{"compound": "O diffusion along the coincidence interface of Cu(111) with C-terminated 3C-SiC(-1-1-1)", "system": "13:9 supercell match, relative rotation 13.9°, with the strain (-1.4% and -1.4%) applied to SiC", "method": "r²SCAN", "remark": "this method missed its lab check; an idealized interface", "migration barrier of the interstitial O (along [-101]) [eV]": 1.20, "migration barrier of the interstitial O (along [1-21]) [eV]": 1.20}
{"compound": "wurtzite aluminium nitride", "system": "Ir_Al center, charge +1, spin 1/2, about C1 symmetry, nucleus: Al with 4 N at 1.88 to 1.92 Å, 3.23 Å from the atom with the most spin", "method": "DD-PBE0 on HSE06 geometries", "quadrupole coupling eQVzz/h of ²⁷Al [MHz]": -2.24, "net spin on the atom (in its Voronoi cell) [electrons]": 0.004}
{"compound": "reaction NiCp(NO)* → Ni(Cp)* + NO* on Ni/Si-terminated NiSi(111) precovered with 4.3 I per nm²", "system": "supercell area of 1.16 nm²", "method": "harmonic transition-state theory on r2SCAN+rVV10//rev-vdW-DF2", "remark": "the same calculation in rev-vdW-DF2 missed its lab check on clean surfaces' barriers; the layer rearranges into a higher form than its reference, and a lower one may exist; a lower path, on which other bonds change too, may exist; may be too fast, as any rise to the separated fragments isn't counted", "log10 of the forward rate constant in s⁻¹ (200 °C)": 6.7, "log10 of the forward rate constant in s⁻¹ (300 °C)": 7.7, "log10 of the forward rate constant in s⁻¹ (400 °C)": 8.4, "log10 of the reaction probability per collision from the gas (300 °C, if the layer doesn't block it)": 0.0}
{"compound": "Ti diffusion along the Σ7 (0001) twist grain boundary in hcp Ru", "method": "RPBE", "remark": "the same calculation in r2SCAN missed its lab check", "migration barrier of the pair of substitutional Ti and a vacancy on Ru sites (along [3-1-20]) [eV]": 1.89, "migration barrier of the pair of substitutional Ti and a vacancy on Ru sites (along [-15-40]) [eV]": 1.89}
{"compound": "RuAl", "space_group": "Pm-3m", "system": "free-standing 1.12 nm thick (111) film, 13 atomic layers, both faces Al-terminated, with 6.5 O atoms/nm² adsorbed in an ordered layer on the top face, 300 K, current along [1-21]", "method": "RPBE on rescaled r2SCAN geometries", "remark": "not checked against measurements", "ballistic conductance per width [G₀/nm]": 7.83, "ballistic conductance per cross-sectional area [×10¹⁵ S/m²]": 0.535, "ratio to the bulk's ballistic conductance per area": 0.402, "ratio to the bulk's conductivity (at the same constant relaxation time)": 0.147, "ratio to the clean film's ballistic conductance (along the same crystal direction)": 0.778}
{"compound": "gallium(III) nitride", "space_group": "#216", "system": "tensile loading in the [111] direction, uniaxial stress state", "method": "HSE06 on r2SCAN geometries", "remark": "the same calculation in r2SCAN missed its lab check", "ideal tensile strength (estimated at r2SCAN's peak strain) [GPa]": 35.0}
{"compound": "a-In–Ga–Zn–O with cation ratio In:Ga:Zn = 1:2:1", "system": "O atom (bonded to 1 Ga and 2 Zn; 1.94 Å from the defect) at interstitial H (charge -1; as a hydroxyl; nearest metals Ga at 2.3 Å, Ga at 2.3 Å, Zn at 2.8 Å, Zn at 3.0 Å and In at 3.0 Å)", "method": "r²SCAN", "remark": "not checked against measurements; a learned potential made the glass; metals trap two of the electrons, and in HSE06 such forms are almost never as stable as charge +1; includes a lasting rearrangement of the glass; without the cell's charged background, about 0.2 eV higher per unit of positive charge; with the core hole its sign may differ", "initial-state O 1s binding-energy shift (relative to its element's mean in the defect-free film) [eV]": -0.52, "initial-state O 1s binding-energy shift (relative to the same atom without the defect) [eV]": -0.28}
{"compound": "vanadium disilicide", "space_group": "#180", "system": "V_Si–O complex, O with 1 Si and 2 V neighbors, including Si vacancy formation, chemical potentials from gaseous O2 for O and the pure element for Si", "method": "r²SCAN", "remark": "not checked against measurements", "solution energy (without zero-point energy) [eV]": 0.40, "solution energy (with zero-point energy) [eV]": 0.44}
{"compound": "a-In–Ga–Zn–O with cation ratio In:Ga:Zn = 1:1:2", "system": "In atom (with a share of the trapped electrons; neighbours O at 2.17, 2.20 and 2.36 Å; nearest metal Zn at 2.91 Å; 2.06 Å from the defect) at an O vacancy holding one H (charge -1; as H on metal; the missing O was bonded to 2 In and 2 Zn; nearest metals Zn at 1.7 Å, Zn at 2.0 Å, In at 2.1 Å, In at 2.1 Å and In at 3.1 Å)", "method": "LAK ΔSCF on r2SCAN geometries", "remark": "not checked against measurements; a learned potential made the glass; it may ionize in a larger cell; metals trap two of the electrons, and in HSE06 such forms are almost never as stable as charge +1; without the cell's charged background, about 0.2 eV higher per unit of positive charge", "core-level In 3d binding-energy shift (relative to its element's mean in the defect-free film) [eV]": -0.54}
{"compound": "monoclinic HfO2", "space_group": "P21/c", "system": "Ca on Hf's site next to interstitial Cu, in its lowest form at each charge", "method": "HSE", "remark": "the supercell may bias an open shell's anisotropy; not checked against measurements", "lowest principal value of the elastic dipole (positive if it expands the crystal) (charge 0) [eV]": 8.3, "middle principal value of the elastic dipole (positive if it expands the crystal) (charge 0) [eV]": 14.8, "highest principal value of the elastic dipole (positive if it expands the crystal) (charge 0) [eV]": 21.4}
{"compound": "Te-doped AlSb (F-43m, 5.4×10²⁰ cm⁻³, 3.12% of Sb sites substituted)", "system": "ordered neutral dopants, r2SCAN+rVV10 lattice parameters of the pristine host, spin-orbit coupling neglected", "method": "TASK on r2SCAN geometries", "remark": "not checked against measurements", "Fermi level above the conduction band edge (undoped host with as many electrons in rigid bands) [eV]": 0.186, "density of states at the Fermi level (undoped host with as many electrons in rigid bands) [per eV per cm³]": 4.4e+21}
{"compound": "gas-phase ligand exchange between GeCl(CH3)3 and Al(CH3)3 to form Ge(CH3)4 and Al(CH3)2Cl", "method": "ωB97M-V//ωB97X-D3(BJ)", "Eckart tunneling factor at the highest transition state (100 °C)": 1, "Eckart tunneling factor at the highest transition state (200 °C)": 1, "Eckart tunneling factor at the highest transition state (300 °C)": 1, "Eckart tunneling factor at the highest transition state (400 °C)": 1}
{"compound": "Au_Si near the Si4O5N2/Si(001) interface", "system": "located in Si, interface 1 at a distance of 3.4 Å", "method": "HISS", "remark": "one site in one model", "transition level above valence band of Si (+1/0) [eV]": 0.20, "transition level above valence band of Si (0/-1) [eV]": 0.70}
{"compound": "H loss from adsorbed AlH(CH3)2 to give Al(CH3)2* and H* on Al/Co-terminated CoAl(110) with 14.3 atoms/nm² of predeposited Al", "system": "supercell area of 0.91 nm²", "method": "rev-vdW-DF2", "remark": "this method missed its lab check on clean surfaces' barriers", "energy of the transition state relative to the gas-phase reactant [eV]": -1.57, "energy of the transition state less that on the clean surface, both relative to the gas [eV]": 0.96}
{"compound": "gas-phase protolysis TaCp(CO)4 + HBr → TaBr(CO)4 + CpH", "method": "PW6B95-D3(BJ)//ωB97X-D3(BJ)", "remark": "the same calculation in ωB97M-V missed its lab check on transition metals' reaction enthalpies", "reaction enthalpy at 298 K [kJ/mol]": 93.0}
{"compound": "Ga at the Σ3 (112)[1-10] symmetric tilt grain boundary in fcc Cu", "system": "substituting on the most open Cu site, one solute atom per 0.63 nm²", "method": "r²SCAN", "remark": "this method missed its lab check", "segregation energy from a substitutional site in bulk Cu (negative if bound) [eV]": -0.06}
{"compound": "SiCl4 adsorbed on Si-terminated PtSi(011) (axes b < a < c) precovered with 3.8 CH2CHCH2 per nm²", "system": "supercell area of 1.58 nm²", "method": "optB88-vdW//rev-vdW-DF2", "remark": "the same calculation in rev-vdW-DF2 missed its lab check on clean surfaces", "adsorption energy (negative if bound) [eV]": -0.68, "change in adsorption energy from the clean surface (positive if weaker) [eV]": -0.17}
{"compound": "Rh(EtCp)(chd) adsorbed on Rh(111) precovered with 1.3 (EtCp) per nm²", "system": "1.57 nm² cell, chd: 1,3-cyclohexadiene", "method": "rev-vdW-DF2", "remark": "this method missed its lab check on clean surfaces", "adsorption energy (negative if bound) [eV]": -1.18, "change in adsorption energy from the clean surface (positive if weaker) [eV]": 0.32}
{"compound": "clean amorphous Al2O3 surface", "system": "surface Al atom (bonded to 3 O, and to O of the adsorbate; 0.1 Å below the adsorbate-free surface's top heavy atom) beside intact adsorbed acetylacetone (enol), adsorption density 0.90 nm⁻²", "method": "r2SCAN ΔSCF on r2SCAN+rVV10 geometries", "remark": "one small patch, and a learned potential made the glass; its calibration, in a metal, may not carry over; at best metastable, as a reacted form is lower", "core-level Al 2p3/2 binding energy (from the vacuum level of the adsorbate-free surface, calibrated to one measured line) [eV]": 79.57}
{"compound": "amorphous indium-gallium oxide (2:1 In:Ga)", "system": "O atom (bonded to 3 In; 3.30 Å from the defect) at an O vacancy (charge 0; the missing O was bonded to 1 In and 2 Ga; nearest metals Ga at 1.7 Å, Ga at 2.0 Å, In at 2.4 Å, In at 2.9 Å and Ga at 3.7 Å)", "method": "r²SCAN", "remark": "such values missed their lab check; a learned potential made the glass; it may ionize in a larger cell", "quadrupole coupling C_Q of ¹⁷O [MHz]": 4.99, "field-gradient asymmetry η": 0.80}
{"compound": "the aqueous conversion of [Cd(C2H5O7P2)(H2O)4]⁻ (octahedral, singlet, ligand bound by 2 phosphoryl O, protonated at alcohol O and phosphoryl O) to [Cd(C2H5O7P2)(H2O)3]⁻ (trigonal bipyramidal, singlet, ligand bound by 2 phosphoryl O, protonated at alcohol O and phosphoryl O)", "system": "balanced by liquid water; ligand, in any protonation state: 1-hydroxyethane-1,1-diphosphonate", "method": "PBE0-D3(BJ)/SMD//B3LYP-D4 with no outer waters", "remark": "not checked against measurements", "standard Gibbs energy change at 25 °C [kJ/mol]": 8.5}
{"compound": "Rh atom inserted into amorphous GeS2", "system": "+3 charge state, Fermi level at the middle of the gap, averaged over supercells using the most stable site in each", "method": "r²SCAN", "remark": "not checked against measurements; a learned potential made the glass; the guest binds to a flaw of the glass in some cells; charge or spin leaves the guest in some cells; an electronic state is unsure; the glass settled further in some cells", "solution energy (against bulk Rh) [eV]": 2.91, "solution energy (against a free Rh atom) [eV]": -2.50}
{"compound": "the reaction SiH4* → SiH3* + H* on Mo(321) precovered with 5.4 Si per nm²", "system": "1.11 nm² cell", "method": "harmonic transition-state theory on RPBE//rev-vdW-DF2", "remark": "an adsorbed state may be short-lived; it may split as it lands", "log10 of the forward rate constant in s⁻¹ (200 °C)": 12.8, "log10 of the forward rate constant in s⁻¹ (300 °C)": 12.8, "log10 of the forward rate constant in s⁻¹ (400 °C)": 12.8}
{"compound": "gas-phase oxidative addition Ir(C2H4)Cp + CH4 → IrH(C2H4)(CH3)Cp", "method": "ωB97X-D3(BJ)", "Hirshfeld charge on the Ir in the product [e]": 0.19}